compound	space group	system	experiment	functional	remark	result
Co$_{3}$Zn$_{6}$Al$_{4}$	P6$_{3}$/mmc	-	-	DFT (PBE)	-	largest local magnetic moment (spin contribution) 0.000 μ_B
Zr$_{2}$Ag	Cmmm	-	-	DFT (PBE)	-	crystal density 7.697 g/cm^3; average nearest-neighbor distance 3.026 Å; a-axis lattice constant 4.334 Å; b-axis lattice constant 13.25 Å; length of lattice vector c 4.361 Å
Cd$_{6}$SeTe$_{5}$	P3m1	-	-	DFT (LDA)	doubtful: it includes the strain energy of another functional's geometry	ΔH$_{f}$ -0.36 eV per atom
HfZr4O10	I4/mmm	-	-	SevenNet-l3i5+D3(BJ) (machine-learned potential)	-	second-order elastic constant C$_{44}$ 64.54 GPa; Poisson's ratio (Hill) 0.327; polycrystalline longitudinal elastic wave velocity v$_{l}$ 7.219 km s⁻¹; polycrystalline transverse sound velocity 3.659 km s⁻¹; Debye temperature (elastic) 547.3 K
Na$_{2}$CdSn	P6$_{3}$/mmc	-	-	BLYP	-	ΔH$_{f}$ -0.28 eV per atom
Mg$_{5}$HgS$_{6}$	P3m1	-	-	DFT (LDA)	-	calculated direct gap E$_{g}$,dir 1.232 eV
Ru$_{3}$Ir	Pmm2	-	-	PET-MAD-S 1.6 (machine-learned potential)	-	cell volume per atom 13.7 Å³/atom
CoCuAl	I4mm	on the lattice of CoAgAl	-	DFT (PBE)	-	calculated band gap 0.00 eV
anatase TiO2	I41/amd	-	density = 3.9 g/cm³ (anatase, theoretical density), a = 3.785, c = 9.513 Å (anatase, powder, diffraction database)	DFT (PBEsol)	-	crystal density 3.896 g/cm^3; average nearest-neighbor distance 1.930 Å; a-axis lattice constant 3.773 Å; length of lattice vector c 9.564 Å; shortest interatomic distance involving Ti 1.930 Å
GaS	-	atomically thin sheet, uniaxial ε = -1.6% along the shortest lattice translation	-	DFT (PBEsol)	-	E(ε) − E(0) 2.049 meV/atom
cubic perovskite BaTiO$_{3}$	-	+1.5% uniaxial strain parallel to [110]	unstrained BaTiO3 (P4mm): electron mass = 6.5 m_e	vdW-DF-C09	-	m$_{e}$* 0.56 m0
PdTe$_{2}$	P-3m1	-	-	optB88-vdW	-	density of states N(E) averaged over approximately E$_{F}$ ± 0.2 eV 0.482 states/eV per atom; mean Fermi velocity ⟨v$_{F}$⟩ 6.807 10⁵ m/s
Pt$_{5}$PdGe$_{2}$Si	Amm2	+3% uniaxial strain parallel to [010]	-	DFT (PBEsol)	-	density of states N(E) averaged over approximately E$_{F}$ ± 0.2 eV 0.214 states/eV per atom; E(ε) − E(0) 4.955 meV/atom; applied uniaxial stress (σ > 0 for tension) 3.524 GPa
Al$_{2}$PAs	P3m1	-	-	GW (G0W0@PBE)	-	calculated direct gap E$_{g}$,dir 2.793 eV
rock-salt SrTe	Fm-3m	+1.6% biaxial strain in the (001) plane	-	MACE-MPA-0 (machine-learned potential)	-	minimum optical phonon frequency ω$_{min}$ at the Γ point (imaginary modes negative) 96.29 cm^-1
Cu2ZnSnSe4	Fmm2	-	-	DFT (PBE)	-	relative energy vs. I-4 ordering 3.589 meV/atom